Computed values

When CaMg2Zn9 (space group R-3m) is calculated with r²SCAN, the volume is 16.5 Å³ per atom.
We ran r²SCAN+rVV10 on Ba8As5S (space group I-4) and found that its mean Bader basin volume (Ba) is 28.8 Å³, its mean Bader basin volume (As) is 42.5 Å³ and its mean Bader basin volume (S) is 36.8 Å³.